{"formula": "triclinic FrHPO3F", "sg": "P-1, No. 2", "xc": "DFT (r2SCAN)", "electron mass (at 13° from [011]) [m_e]": 0.43, "electron mass (at 7° from the normal to the bc plane) [m_e]": 0.44, "electron mass (at 13° from b) [m_e]": 0.47}
{"formula": "Co3Cr(PO4)4", "sg": "Pm", "xc": "r2SCAN+U", "electron mass (normal to the bc plane) [m_e]": 9.8}